Calculated properties

DFT-PBEsol run on hcp Na finished: D_calc = 1.050 g/cm3, unit-cell parameter a = 3.711 Å [observed: density 1.0095 g/cm³ (hcp, 5 K), a = 3.767, c = 6.154 Å (α, hP2, below 36 K)]